First-principles data

Compound & Space group & System & Method & Result \\
\hline
Co1 O2 Pt1 & R-3m, No. 166 & $\mathrm{Mo_{Co}}$ center, 1 of 7 replaced & DFT-PBEsol & density of electronic states g(E) within roughly 0.4 eV on either side of the Fermi level 0.431 states/eV per atom; spin polarisation near the Fermi level 26.98 %; net spin magnetization integrated over the cell 2.896 Bohr magnetons; maximum spin magnetic moment on a single atom 1.210 Bohr magnetons \\
C1 Si1 Ta1 V1 & P-3m1, No. 164 & $\mathrm{Vac_{Ta}}$ (q = 0) center, 32-atom supercell & DFT-r2SCAN & density of electronic states g(E) within roughly 0.4 eV on either side of the Fermi level 0.414 states/eV per atom \\